Simulation summary

crystal	space group	system	functional	remark	result
La2Pd4GaAs3	C222	-	optB88-vdW	-	density of states within about 0.4 eV of the Fermi level 0.482 states/eV per atom
Ga3RhSr(100)	No. 107	10.8 Å film	rev-vdW-DF2	-	density of states within about 0.2 eV of the Fermi level 0.542 states/eV per atom
CuPd2Mg6	No. 164	Cu-site Au (AuCu), 1 in 4	r2SCAN	-	density of states within about 0.4 eV of the Fermi level 0.313 states/eV per atom
BiAuO2	No. 12	neutral vacancy on the Au sublattice (VAu) (site 2 of 2), 32-atom cell, from the pure elements	r2SCAN+D3(BJ)-ATM	doubtful: it includes the strain energy of another functional's geometry	defect formation energy 0.99 eV
RhTaP	No. 157	neutral vacancy on the P sublattice (VP) (3-fold site), 27-atom cell, from the pure elements	PET-MAD-S 1.6 (machine-learned potential)	-	defect formation energy 3.54 eV
Hf3Co4Ge4	C2/m	-	HSE06	-	density of states within about 0.4 eV of the Fermi level 0.362 states/eV per atom
Zn3S2Te	No. 9	S-site P (PS) (site 1 of 2), 1 in 12	PBEsol	doubtful	net spin moment of the cell 0.496 μB; largest spin moment on one atom 0.066 μB
ZrAgAl	P63/mmc	(11-20) surface, 6.8 Å film	HSE06	-	calculated band gap 0.00 eV
NiMnFeCa4C5	No. 8	-	PBEsol	-	volume 15.4 Å³ per atom
Zn2BeMgTe4	No. 156	-	r2SCAN	-	calculated widest gap near the Fermi level 2.220 eV; calculated gap between filled and empty levels 2.220 eV
Sn3Nb10Ta2As	No. 47	-	optB88-vdW	-	density of states within about 0.4 eV of the Fermi level 1.016 states/eV per atom
Ca4Al6O13	I-43m	Fe substituting for Al, 1 in 12	PBEsol+DMFT	-	largest lasting moment of a d shell in the paramagnet 4.679 μB; largest instantaneous moment of a d shell 4.708 μB
PbSbO2I	Cmcm	(100) surface, 5.7 Å film	LDA	doubtful: it includes the strain energy of another functional's geometry	surface energy 0.57 J/m²
V3S2	-	sheet	HSE06	-	density of states within about 0.4 eV of the Fermi level 0.544 states/eV per atom
Al3NiPt	No. 156	Pt-site Fe (FePt), 1 in 6	r2SCAN	-	substitution energy 2.79 eV
Rb2TiF5	Immm	(100) surface, 10.0 Å film	PBEsol	-	largest spin moment on one atom 0.815 μB